* grain boundary diffusion of Mg in bcc Mo along the Σ5(210)[001] symmetric tilt boundary: RPBE (remark: the same calculation in r2SCAN missed its lab check; may depend on the cell's width) migration barrier of the pair of substitutional Mg and a vacancy on Mo sites (along [001]) 2.24 eV, migration barrier of the pair of substitutional Mg and a vacancy on Mo sites (along [1-20]) 2.65 eV, migration barrier of the Mg interstitial or interstitialcy (along [1-20]) 1.84 eV